Simulation summary

Calculations on the Hᵢ-V_O complex in HfZrO₄ in Pc (O site, 2 Hf + 1 Zr neighbours at a mean 2.11 Å, net moment 0 μB at charge +3 and 1 μB at charge +2) with hybrid DFT (HSE06) (remark: one charge is never the lowest (negative U); the pair isn't bound at some charges; from an extrapolated curve; such barriers missed their lab check, and real ones can be far lower) yield a classical electron capture barrier at charge +3 from the configuration coordinate diagram of 0.13 eV.
With HISS, we obtain for a Cl_C center in 3C-SiC in F-43m (net magnetization 0 μB (q = +3), 1 μB (q = +2)) (remark: such barriers missed their lab check, and real ones can be far lower) a classical electron capture barrier at charge +3 from the configuration coordinate diagram of 1.01 eV and a Marcus-theory energy barrier to electron capture, initial charge +3 of 0.91 eV.
With hybrid DFT (HSE06), we obtain for a F_O center in alpha-Al₂O₃ in R-3c (net magnetization 1 μB (q = 0), 0 μB (q = -1)) (remark: one charge is never the lowest (negative U); it has rearranged away from the named sites; one vibration describes it poorly; from an extrapolated curve; such barriers missed their lab check, and real ones can be far lower) a classical electron capture barrier at charge 0 from the configuration coordinate diagram of 0.24 eV, a Marcus-theory energy barrier to electron capture, initial charge 0 of 0.15 eV and a Marcus barrier height for hole trapping at the defect with charge -1 of 2.35 eV.
With DD-r2SCAN, we obtain for the V_O-N_O complex in monoclinic HfO₂ (O sites: CN = 3 to Hf, d_avg = 2.08 Å, and CN = 3 to Hf, d_avg = 2.08 Å, M = 0 μB (q = +3), 1 μB (q = +2), metastable at q = +3) (remark: a lower electronic state was found; one charge is never the lowest (negative U); the carrier changes its orbital on the way; one vibration describes it poorly; the host also self-traps holes; such barriers missed their lab check, and real ones can be far lower) a classical hole trapping barrier from configuration-coordinate potential energy curves, defect charge +2 before capture of 0.20 eV and a Marcus barrier height for hole trapping at the defect with charge +2 of 0.20 eV.
Calculations on Al on Ga's site next to Li on Ga's site in wurtzite GaN in P63mc (net spin 3 μB at charge +1 and 2 μB at charge 0) with hybrid DFT (HSE06) (remark: the same atoms are lower as another defect; the spin is unsure; from an extrapolated curve; such barriers missed their lab check, and real ones can be far lower) yield a classical hole trapping barrier from configuration-coordinate potential energy curves, defect charge 0 before capture of 0.12 eV and a Marcus barrier height for hole trapping at the defect with charge 0 of 0.11 eV.
With DFT (r2SCAN), we obtain for a Se_O center in m-ZrO₂ (O site in a shell of 3 Zr, mean radius 2.09 Å, charge states +1 and 0 with net moments of 1 μB and 0 μB respectively) (remark: it has rearranged away from the named sites; one charge is never the lowest (negative U); such barriers missed their lab check, and real ones can be far lower) a classical electron capture barrier at charge +1 from the configuration coordinate diagram of 0.65 eV and a Marcus-theory energy barrier to electron capture, initial charge +1 of 0.92 eV.